Computed values

Q: What does GGA-PBE give for NiAs-type CrSb (P63/mmc, No. 194) (P = 15 GPa)?
A: The magnetic moment is 1.30 μB/atom.

Task: estimate the AM05 result for SrFeNO2 (P4/mmm, No. 123).
Answer: magnetic moment 0.41 μB/atom

Q: What does HSE give for Y3CeO4 (Amm2, No. 38) (P = 15 GPa)?
A: The magnetic moment is 0.12 μB/atom.

Q: What does PBE+D3(BJ) give for Mn2Sb2Te5 (P-3m1, No. 164)?
A: The magnetic moment is 1.07 μB/atom.

Q: What does r²SCAN give for SrFe2ZrO6 (P4/mmm) (at 6 GPa) (remark: doubtful: the run may have ended in a false, metastable or unconverged electronic or spin state)?
A: The magnetic moment is 0.44 μB/atom.

Task: estimate the GGA-PBE result for Ni6AlGe (P4/mmm) (+3.6% shear strain between [001] and [110]).
Answer: magnetic moment 0.11 μB/atom

Task: estimate the GGA-PBE result for T′-Pr2CuO4 (ε_biax = +0.5% in the (001) plane).
Answer: magnetic moment 0.50 μB/atom

Q: What does TPSS give for Sr2RuNbO6 (I4/m) (-4.5% biaxial strain in the (001) plane)?
A: The magnetic moment is 0.10 μB/atom.

Task: estimate the PBE+U result for Ba3LuCrO6 (R-3c, No. 167).
Answer: magnetic moment 0.00 μB/atom

Task: estimate the WC result for MnFePt6 (P4/mmm, No. 123).
Answer: magnetic moment 1.09 μB/atom

Task: estimate the HSE result for ReMoSSe3 (P3m1, No. 156).
Answer: magnetic moment 0.17 μB/atom

Q: What does HSE give for Cu2Sc3GaO8 (R-3m, No. 166) (ε_biax = +3% in the (11-20) plane)?
A: The magnetic moment is 0.14 μB/atom.